r²SCAN predicts that tetragonal LuOBr (P4/nmm) has a density of 7.38 g/cm³, an energy above competing phases of 16 meV/atom and a cohesive energy of 5.97 eV/atom.
r²SCAN gives monoclinic La3YI2O12Cl2 (P2) a density of 5.32 g/cm³, an energy above competing phases of 26 meV/atom and a cohesive energy of 4.92 eV/atom.
r²SCAN+rVV10 predicts that hexagonal CsRbSn2Bi2 (P-6m2) has a density of 5.88 g/cm³, an energy above competing phases of 12 meV/atom, a cohesive energy of 2.63 eV/atom and a states at Fermi level of 0.02 per eV per atom.
r²SCAN predicts that orthorhombic NaMg2Se2Cl (Pmc21) (spin polarization neglected) has a density of 2.70 g/cm³ and a cohesive energy of 3.44 eV/atom.
r²SCAN+rVV10 gives orthorhombic K2OsNCl5 (Pnma) a density of 3.57 g/cm³, an energy above competing phases of 80 meV/atom and a cohesive energy of 3.71 eV/atom.
r²SCAN+rVV10 gives tetragonal Cs2AgGeBr4Cl2 (I4/mmm) (spin polarization neglected) a density of 4.64 g/cm³, a cohesive energy of 3.05 eV/atom and a states at Fermi level of 0.125 per eV per atom.
r²SCAN predicts that rhombohedral LaFe6Co6B6 (R-3m) has a density of 7.50 g/cm³, an energy above competing phases of 135 meV/atom, a cohesive energy of 5.36 eV/atom and a states at Fermi level of 0.64 per eV per atom.
r²SCAN gives rhombohedral Ca2PdTiO6 (R3) a density of 4.44 g/cm³, an energy above competing phases of 82 meV/atom and a cohesive energy of 5.49 eV/atom.
GGA-PBE predicts that Lu2BC2 (I4/mmm) has a density of 9.56 g/cm³, an energy above competing phases of -2 meV/atom, a cohesive energy of 6.55 eV/atom and a states at Fermi level of 0.40 per eV per atom.
r²SCAN predicts that monoclinic NaCaBO3 (C2/c) has a density of 2.76 g/cm³ and a cohesive energy of 5.71 eV/atom.
r²SCAN predicts that GaAl (I4/mmm) has a density of 4.68 g/cm³ and a states at Fermi level of 0.326 per eV per atom.
r²SCAN+rVV10 gives monoclinic BaMgB2O5 (C2) a density of 3.78 g/cm³, an energy above competing phases of 42 meV/atom and a cohesive energy of 6.37 eV/atom.